First-principles data

Pd₅Cu₅Ag₂ [P1̄, no. 2]
functional: r2SCAN meta-GGA
orbital-resolved DOS at EF for Pd 4d (eV⁻¹ per Pd atom): 0.34
orbital-resolved DOS at EF for Cu 3d (eV⁻¹ per Cu atom): 0.10
orbital-resolved DOS at EF for Ag 4d (eV⁻¹ per Ag atom): 0.047

CaIrO3 [Pnma]
functional: r2SCAN meta-GGA
orbital-resolved DOS at EF for Ca 3d (eV⁻¹ per Ca atom): 0.028
orbital-resolved DOS at EF for Ir 5d (eV⁻¹ per Ir atom): 0.94
orbital-resolved DOS at EF for O 2p (eV⁻¹ per O atom): 0.20